We ran rVV10 on Ba3Al2Pb2 (Immm) and found that its density of states within about 0.2 eV of the Fermi energy is 0.387 states/eV per atom.

When AsGa$_{3}$NP (Cm) (-1% biaxial strain in the (001) plane) is calculated with PBEsol, the density of states within about 0.2 eV of the Fermi energy is 0.022 states/eV per atom, the elastic strain energy is 1.993 meV per atom and the mean in-plane stress σ$_{∥}$ (positive = tensile) is -1.799 GPa.